Computed values

Task: estimate the BLYP result for γ-CuBr (space group F-43m) (+0.8% uniaxial strain along [110]).
Answer: E_strained − E_unstrained 0.164 meV per atom and uniaxial normal stress (compression negative) 0.234 GPa

Q: What does SevenNet-0 (machine-learned potential) give for rhombohedral Tl3SbS3 (space group R3m) (+4.5% shear strain between [0001] and [1-100])?
A: The E_strained − E_unstrained is 0.434 meV per atom and the shear component of the stress tensor is 0.107 GPa.

Q: What does rigid-ion Morse (force field) give for CoNi3O4 (space group Cmmm) (+1% uniaxial strain along [001])?
A: The E_strained − E_unstrained is 0.789 meV per atom and the uniaxial normal stress (compression negative) is 2.700 GPa.

Q: What does DFT-PBEsol give for beta-Ag2Te (-4.5% biaxial strain in the (010) plane, other dimensions held)?
A: The E_strained − E_unstrained is 57.61 meV per atom and the avg. in-plane stress (+ = tension) is -10.66 GPa.

Q: What does PET-OMat-S (machine-learned potential) give for tetragonal Sr2AgO4 (space group I4/mmm) (+0.5% uniaxial strain along [100])?
A: The E_strained − E_unstrained is 0.208 meV per atom and the uniaxial normal stress (compression negative) is 0.877 GPa.

Q: What does PET-OMAD-S (machine-learned potential) give for hexagonal LaAl2B (space group P6_222) (+2% uniaxial strain along [11-20])?
A: The E_strained − E_unstrained is 2.917 meV per atom and the uniaxial normal stress (compression negative) is 2.508 GPa.

Task: estimate the PET-OMat-S (machine-learned potential) result for gamma-Ca2SiO4 (-2% biaxial strain in the (100) plane).
Answer: E_strained − E_unstrained 5.720 meV per atom and avg. in-plane stress (+ = tension) -3.334 GPa

Task: estimate the DFT-HSE06 result for trigonal GeSiCSn (space group P3m1) (+2.4% biaxial strain in the (0001) plane, other dimensions held) (remark: doubtful: it includes the strain energy of another functional's geometry).
Answer: E_strained − E_unstrained 29.90 meV per atom

Q: What does SevenNet-l3i5 (machine-learned potential) give for rhombohedral In5Sn (space group R32) (+2% biaxial strain in the (0001) plane) (remark: doubtful: it relaxed to a cell whose proportions differ from the given one's by over 8%)?
A: The E_strained − E_unstrained is 1.491 meV per atom and the avg. in-plane stress (+ = tension) is 0.344 GPa.

Q: What does PET-OMAD-S (machine-learned potential) give for monoclinic InGaAlN3 (space group Cc) (+1.2% biaxial strain in the (100) plane)?
A: The E_strained − E_unstrained is 3.412 meV per atom and the avg. in-plane stress (+ = tension) is 3.702 GPa.

Task: estimate the MS2 result for Si4Ge3C (space group P-43m) (-1.5% uniaxial strain along [111], other dimensions held) (remark: doubtful: it includes the strain energy of another functional's geometry).
Answer: E_strained − E_unstrained -2.041 meV per atom

Q: What does PET-OMat-S (machine-learned potential) give for rhombohedral GeSi3 (space group R3m) (+2% biaxial strain in the (0001) plane, other dimensions held)?
A: The E_strained − E_unstrained is 10.25 meV per atom and the avg. in-plane stress (+ = tension) is 3.736 GPa.

Q: What does DFT-PBEsol give for rhombohedral Cd2GeSiO6 (space group R3) (+2.4% uniaxial strain along [0001])?
A: The E_strained − E_unstrained is 3.917 meV per atom and the uniaxial normal stress (compression negative) is 4.822 GPa.

Task: estimate the PET-MAD-S 1.6 (machine-learned potential) result for BaSrTi2O6 (space group Amm2) (-0.75% uniaxial strain along [001]).
Answer: E_strained − E_unstrained 0.250 meV per atom and uniaxial normal stress (compression negative) -0.931 GPa

Q: What does PET-OMAD-S (machine-learned potential) give for cubic PdSe2 (-0.75% biaxial strain in the (110) plane)?
A: The E_strained − E_unstrained is 0.566 meV per atom and the avg. in-plane stress (+ = tension) is -0.629 GPa.

Task: estimate the PET-MAD-S 1.6 (machine-learned potential) result for fluorite-type CoSi2 (space group Fm-3m) (+1.5% shear strain between [001] and [110]).
Answer: E_strained − E_unstrained 0.756 meV per atom and shear component of the stress tensor 1.275 GPa

Task: estimate the DFT-r2SCAN result for Sr2HfTiO6 (space group Pmm2) (-1.5% biaxial strain in the (010) plane).
Answer: E_strained − E_unstrained 6.828 meV per atom and avg. in-plane stress (+ = tension) -5.576 GPa

Q: What does DFT-PBEsol give for a 2D sheet of WSe2 (+3% uniaxial strain in its plane, at right angles to a shortest lattice vector)?
A: The E_strained − E_unstrained is 10.65 meV per atom and the in-plane uniaxial stress (+ tensile, − compressive) is 3.800 N/m.

Q: What does PET-OMat-S (machine-learned potential) give for wurtzite MgTe (+2% biaxial strain in the (0001) plane)?
A: The E_strained − E_unstrained is 5.170 meV per atom and the avg. in-plane stress (+ = tension) is 1.174 GPa.

Task: estimate the PET-OMat-S (machine-learned potential) result for tetragonal Sr2MnCoO6 (space group P4/mmm) (+3.6% shear strain between [100] and [001]).
Answer: E_strained − E_unstrained 4.110 meV per atom and shear component of the stress tensor 3.128 GPa

Q: What does Stillinger-Weber (force field) give for trigonal Hg2SSe (space group P3m1) (-1% biaxial strain in the (0001) plane)?
A: The E_strained − E_unstrained is 1.662 meV per atom and the avg. in-plane stress (+ = tension) is -1.008 GPa.

Task: estimate the PET-MAD-S 1.6 (machine-learned potential) result for rhombohedral B2NP (space group R3m) (+2% biaxial strain in the (0001) plane, other dimensions held).
Answer: E_strained − E_unstrained 11.22 meV per atom and avg. in-plane stress (+ = tension) 9.763 GPa

Q: What does MACE-MPA-0 (machine-learned potential) give for tetragonal NiCuAl2 (space group P4/mmm) (-1% biaxial strain in the (001) plane)?
A: The E_strained − E_unstrained is 0.625 meV per atom and the avg. in-plane stress (+ = tension) is -0.798 GPa.

Q: What does DFT-PBE give for tetragonal BaCaTi2O6 (space group P4mm) (+2% uniaxial strain along [110], other dimensions held)?
A: The E_strained − E_unstrained is 4.111 meV per atom and the uniaxial normal stress (compression negative) is 5.316 GPa.

Q: What does CHGNet 0.3.0 (machine-learned potential) give for orthorhombic W3Mo2Si10 (space group Fmmm) (+1.2% shear strain between [100] and [001])?
A: The E_strained − E_unstrained is 0.057 meV per atom and the shear component of the stress tensor is 0.105 GPa.

Task: estimate the MACE-MPA-0 (machine-learned potential) result for monoclinic In3AlN4 (space group Pc) (+1% biaxial strain in the (001) plane).
Answer: E_strained − E_unstrained 2.115 meV per atom and avg. in-plane stress (+ = tension) 2.312 GPa

Task: estimate the PET-OMAD-S (machine-learned potential) result for monoclinic Ge2Sb2S5 (space group Cm) (+0.8% uniaxial strain along [001]).
Answer: E_strained − E_unstrained 0.172 meV per atom and uniaxial normal stress (compression negative) 0.354 GPa

Q: What does non-SCC DFTB (tight binding) give for alpha-quartz SiO2 (space group P3_221) (+2.4% biaxial strain in the (0001) plane)?
A: The E_strained − E_unstrained is 3.206 meV per atom and the avg. in-plane stress (+ = tension) is 1.658 GPa.

Task: estimate the DFT-PBEsol result for rhombohedral Sc2GaAlO6 (space group R3) (+1.5% biaxial strain in the (0001) plane).
Answer: E_strained − E_unstrained 5.791 meV per atom and avg. in-plane stress (+ = tension) 6.190 GPa

Task: estimate the PET-OMAD-S (machine-learned potential) result for AuCuSn2 (space group C2/m) (-3% uniaxial strain along [001], other dimensions held).
Answer: E_strained − E_unstrained 9.527 meV per atom and uniaxial normal stress (compression negative) -5.337 GPa

Q: What does DFT (LDA) give for orthorhombic Cd3HgSe2Te2 (space group Pmm2) (-2% biaxial strain in the (001) plane)?
A: The E_strained − E_unstrained is 3.512 meV per atom and the avg. in-plane stress (+ = tension) is -0.903 GPa.

Task: estimate the GFN1-xTB (tight binding) result for rhombohedral InGaPAs (space group R3m) (-1.2% biaxial strain in the (0001) plane).
Answer: E_strained − E_unstrained 2.584 meV per atom and avg. in-plane stress (+ = tension) -1.422 GPa